1. CF adsorbed on Ru(0001), with a full layer of H in fcc hollows, coverage 0.99 per nm², reacted: CHF (with H from the surface, on Ru): rev-vdW-DF2 (remark: not checked against measurements; other products may be lower) reactive adsorption energy from the gas (negative if exothermic) -4.17 eV
2. an O vacancy near the interface of amorphous Al2O3 on amorphous SiO2, 1.2 Å into the amorphous Al2O3 from interface 1, total charge 0, reaction: the O vacancy + H2 → 2 H on its cations: HISS + transition-state theory with a kT/h prefactor (remark: one path at one site in one model; not checked against measurements) base-10 logarithm of the zero-point-corrected forward rate in s⁻¹ at 125 °C 9.9, base-10 logarithm of the zero-point-corrected forward rate in s⁻¹ at 400 °C 11.4, log10 of the ZPE-corrected reverse rate constant in s⁻¹ at 125 °C -22.7, log10 of the ZPE-corrected reverse rate constant in s⁻¹ at 400 °C -7.9
3. slab model of the cubic ZrO$_2$ (111) surface (Fm-3m, free-standing, 5 cation layers), in-plane lattice relaxed, with areas as cut, bare, held to its symmetry: one-shot HSE06 on r2SCAN+rVV10 orbitals and geometries (remark: not checked against measurements; keeps its phase only while its symmetry is held; the k-mesh can miss a band edge) mean electron affinity χ of the two faces, referenced to the bulk conduction band minimum 2.87 eV
4. Y-doped wurtzite AlN with Y on 25% of cation sites, fully relaxed, single Al$_{36}$Y$_{12}$N$_{48}$ SQS: r2SCAN+rVV10 open-circuit longitudinal sound velocity along the c axis 8.69 km/s
5. gas-phase reaction Ti(NEtMe)4 + HF → TiF(NEtMe)3 + HNEtMe: ωB97M(2)//PBE0-D3(BJ) (remark: not checked against measurements; the reactants first form a complex; the barrier from the reactants' complex may be much higher) enthalpy of activation at 298 K (one step, relative to separated reactants) -40.9 kJ/mol
6. two-atom system of uncharged Kr and Rh in free space, ΔE = E$_{pair}$ − ΣE_atom, lowest electronic state identified: scalar-relativistic LDA (remark: not checked against measurements) two-body interaction energy at 2.2 Å separation -0.627 eV, two-body interaction energy at 2.4 Å separation -0.803 eV, two-body interaction energy at 2.6 Å separation -0.686 eV, two-body interaction energy at 2.8 Å separation -0.511 eV, two-body interaction energy at 3 Å separation -0.369 eV
7. gas-phase IrF homolysis to Ir and F: ωB97M-V//ωB97X-D3(BJ) (remark: not checked against measurements; includes a large, rough spin-orbit shift) BDE at 0 K 4.17 eV
8. the gas-phase dissociative electron attachment e⁻ + GeF2 → GeF⁻ + F: CCSD(T)//ωB97X-D3(BJ) (remark: not checked against measurements) thermochemical threshold at 0 K 4.70 eV
9. gaseous Hf(C13H21)(C7H7) (C13H21 has SMILES CC(C)(C)c1cc[c-](C(C)(C)C)c1, C7H7 has SMILES C1=CC=C[CH-]C=C1), from the crystal with space group P21/c, 4 formula units per primitive cell, hypothetical packing copied from the Zr analogue: rev-vdW-DF2 total dipole moment μ$_{tot}$ 2.61 D, average Hf–C bond length 2.377 Å
10. an adlayer of CH3 on Ir(111), 1.03 nm² cell: rev-vdW-DF2 φ (coverage 10.7 nm⁻²) 4.63 eV, q$_{Bader}$ per adsorbate (average, 10.7 nm⁻²) -0.15 e
11. clean InP(001)-(2×4) in the mixed-dimer model, reaction H2O(g) → OH* + H* (dissociative adsorption; OH goes to the In atom and H to the P atom) at the two atoms of one dimer (bare In and bare P), cell cross-section 2.77 nm² parallel to the surface: r2SCAN+rVV10 O-In bond length of the newly formed bond in the product 2.02 Å, H-P bond length of the newly formed bond in the product 1.42 Å
12. [Ga(HCO$_3$)(OH)(H$_2$O)$_4$]+ in aqueous media, octahedral, singlet, ligand bound by 1 O, protonated at O; ligand, in any protonation state: carbonate: B3LYP-D4/C-PCM with no outer waters bond distance d(O–H) for the H with the most positive atomic charge 0.973 Å, zero-point energy 373.4 kJ/mol, number of atoms directly bonded to the gallium atom 6
13. amorphous 1:3:6 indium-gallium-zinc oxide, Zn atom (neighbours O at 1.90, 1.93 and 2.08 Å; H at 1.68 Å; nearest metal Ga at 3.05 Å; 1.68 Å from the defect) at an O vacancy holding one H (charge -1; as H on metal; the missing O was bonded to 2 Ga and 2 Zn; nearest metals Ga at 1.3 Å, Zn at 1.8 Å, Zn at 2.0 Å, Zn at 3.1 Å and Ga at 3.6 Å): HSE06 ΔSCF on r2SCAN geometries (remark: not checked against measurements; a learned potential made the glass; metals trap two of the electrons, and in HSE06 such forms are almost never as stable as charge +1; includes a lasting rearrangement of the glass; without the cell's charged background, about 0.2 eV higher per unit of positive charge) Zn 2p XPS binding energy shift vs. the mean over Zn atoms in the defect-free film -0.36 eV
14. bare tungsten(110), (cyclopentadienyl)tris(dimethylamido)hafnium adsorbed on a full inhibitor layer of CF3COOH (bound by CF3COOH → C2OF3* + O* + ½ H2; 3.4 per nm²), less one molecule per cell,, cell footprint 1.48 nm²: r2SCAN+rVV10 (remark: not checked against measurements) molecular adsorption energy, E(surface + molecule) − E(surface) − E(molecule) -1.46 eV
15. amorphous 4:1:1 indium-gallium-zinc oxide, In atom (bonded to 6 O at 2.09 to 2.34 Å), defect-free quenched configuration #4: HSE06 on r2SCAN geometries (remark: such values missed their lab check, which had only other elements; a learned potential made the glass) C_Q (e²qQ/h) of ¹¹⁵In -171 MHz
16. cubic IrAl in Pm$\bar{3}$m, chlorine interstitial defect (Cl$_{\mathrm{i}}$), most stable position, Cl coordination: 2 Al + 2 Ir, Cl source: Cl$_2$(g): RPBE on rescaled r2SCAN geometries (remark: not checked against measurements; the real crystal is probably full of vacancies, unlike this ideal one; the small cell strains the interstitial, raising its energy) solution energy without ZPE correction 7.96 eV, solution energy E$_{sol}$ with r²SCAN ZPE 8.02 eV
17. reaction C$_6$F$_{12}$O(g) + e⁻ → (CF$_3$)$_2$CFCO⁺(g) + C$_2$F$_5$⁻(g) + e⁻, parent molecule: perfluoro(2-methyl-3-pentanone): ωB97M-V//ωB97X-D3(BJ) (remark: not checked against measurements) thermochemical threshold at 0 K 9.82 eV
18. amorphous InGaZnO$_4$ quenched at 3 K/ps, O atom (bonded to 2 In, 1 Ga and 1 Zn; 3.62 Å from the defect) at interstitial H (charge +1; as a hydroxyl; nearest metals Zn at 2.5 Å, In at 2.6 Å, Ga at 2.9 Å, Zn at 2.9 Å and Zn at 3.1 Å): DFT-r2SCAN (remark: not checked against measurements; a learned potential made the glass; includes a lasting rearrangement of the glass; without the cell's charged background, about 0.2 eV higher per unit of positive charge; with the core hole its sign may differ) initial-state O 1s core-level binding energy shift relative to the O average in the defect-free film 0.22 eV, initial-state chemical shift of the O 1s XPS binding energy from the same atom's defect-free value 0.22 eV
19. MeSH adsorbed on Si(100)-(2×1), with one Cl on each dimer atom, undissociated, 0.85 molecules/nm²: r2SCAN+rVV10 minimum non-bonding separation of adsorbate H from surface Cl 2.90 Å, largest change in d(S–C) from the free to the adsorbed molecule 0.001 Å, largest change in d(C–H) from the free to the adsorbed molecule 0.001 Å, largest change in d(S–H) from the free to the adsorbed molecule 0.000 Å
20. the reaction Mo(CO)4* → Mo(CO)3* + CO* on Si-terminated Mo5Si3(110): r2SCAN+rVV10//rev-vdW-DF2 (remark: this method puts whole depositions too far uphill) reaction energy relative to isolated adsorbed species, without coadsorbate interactions -0.31 eV
21. Ni(CH3NC(CH3)NCH2)(Me-amd) adsorbed on Ni-terminated δ-Ni2Si(100) (axes b < a < c), Me-amd: N,N'-dimethylacetamidinate: rev-vdW-DF2 r$_{max}$(C–N), adsorbate-internal bonds 1.47 Å, maximum C–C bond distance in the adsorbate 1.52 Å
22. monoclinic HfO2 in P21/c, interstitial Mo, charge +2, spin 1, about Ci symmetry: DD-PBE0 on HSE06 geometries (remark: the ground state is unsure) sum of Hf atomic spin populations 0.03 electrons, sum of Mo atomic spin populations 1.55 electrons, sum of O atomic spin populations 0.42 electrons
23. indium(III) nitride, aluminum at the indium position (Al$_{\mathrm{In}}$), charge state q = 0: DFT-HSE06 Al self-force constant (same in all directions) 16.4 eV/Å²
24. amorphous 1:2:1 indium-gallium-zinc oxide, O atom (neighbours Ga at 1.86 Å (which has 5 O), In at 2.24 Å (5 O), In at 2.26 Å (5 O), In at 2.36 Å (6 O); 2.53 Å from the defect) at an O vacancy holding one H (charge +1; as H on metal; the missing O was bonded to 1 In and 2 Ga; nearest metals Ga at 1.9 Å, In at 2.0 Å, Ga at 2.9 Å, In at 3.1 Å and Zn at 3.3 Å): HSE06 on r2SCAN geometries (remark: such values missed their lab check; a learned potential made the glass; includes a lasting rearrangement of the glass) ¹⁷O C_Q 1.97 MHz, η$_Q$ 0.60
25. gaseous SiFCl3⁺, doublet, cation of: trichlorofluorosilane: ωB97X-D3(BJ) θ$_{max}$(Cl–Si–F) 116 degrees
26. magnesia, vacancy-assisted diffusion of substitutional fluorine on oxygen sites, path: the lowest for long-range travel, charge +1: DFT-r2SCAN (remark: a rival form or path lies close; a doubtful electronic state; not checked against measurements) migration volume ΔV$_m$ = ∂E$_m$/∂P 10.3 Å^3, rate of change of the diffusion barrier with equibiaxial tensile strain in the (001) plane, lowest value over orientations -160 meV/%, dE_m/dε for in-plane biaxial strain, (001) plane (ε > 0 in tension, max. over orientations) -143 meV/%, minimum strain derivative of the migration barrier over orientations, uniaxial stress along [110] (tensile strain positive) -121 meV/%, largest (most positive) strain coefficient of the migration energy among orientations, under uniaxial tension along [110] -32 meV/%
27. zinc-blende silicon carbide, hafnium at the carbon position (Hf$_{\mathrm{C}}$), charge state +2, off-site Hf (interstitial–vacancy-like), free-carrier scattering neglected, defect concentration 1×10²⁰ cm⁻³: r2SCAN + T-matrix and Boltzmann transport (remark: this method missed its lab check on dopants that give free carriers; the defect's scattering is probably a little low; may not be converged in the phonon mesh) phonon thermal conductivity degradation (T = 300 K) 77 %, 300 K thermal resistivity rise due to defects 6.5 m K/kW
28. product complex of the gas-phase protolysis MoCp(CO)2(NO) + N2H4 → Mo(NH2NH)(CO)2(NO) + CpH, calculated as a singlet: ωB97X-D3(BJ) ΔS with respect to the free reactants at 298 K and 1 bar -178.7 J/(mol K), Hirshfeld group charge Q of the atoms originating from the first reactant 0.09 e
29. layered hexagonal AlN held planar, containing substitutional oxygen on 6.25% of anion sites compensated by vacancies on 2.08% of cation sites, Al$_{47}$N$_{45}$O$_3$ supercell, zero stress: HSE06 on r2SCAN+rVV10 geometries (remark: this method missed its lab check) theoretical band gap (counting any defect levels) 4.8 eV
30. cleavage of the Co(CO)(NO)–CO bond in gas-phase Co(CO)$_2$(NO): CCSD(T)//ωB97X-D3(BJ) (remark: not checked against measurements; some of this molecule's thresholds have a large triples correction) BDE at 0 K 1.62 eV
31. dissociative electron attachment to gas-phase AlFI yielding AlI⁻ + F: PBE0-D3(BJ)//ωB97X-D3(BJ) (remark: not checked against measurements) thermochemical threshold at 0 K 4.08 eV
32. gas-phase dissociation SnMeCl → SnMe + Cl: ωB97M-V//ωB97X-D3(BJ) (remark: not checked against measurements) BDE at 0 K 3.99 eV